Calculated properties

At the HSE06 level, Na3LaBi2 [#122] shows a theoretical minimum direct band gap of 1.86 eV.
According to r²SCAN, CsLiFe2O4 [#28] has a heat of formation of -1.80 eV per atom.
According to r2SCAN+rVV10, VN2Cl2 [#71] has a volume per atom of 18.7 Å^3/atom.
At the optB86b-vdW level, Pt3Te2Se4 [#12] shows a heat of formation of -0.36 eV per atom.
At the r²SCAN level, Fe9N8 [#160] shows a heat of formation of -0.05 eV per atom.
At the r²SCAN level, KNbCl3 [P63/mmc] shows a net magnetization of 0.00 Bohr magnetons per atom.
According to r²SCAN, KRuO3 [P63/mmc] has a volume per atom of 12.6 Å^3/atom.
According to r²SCAN, TlAgOF2 [#63] has a heat of formation of -1.26 eV per atom.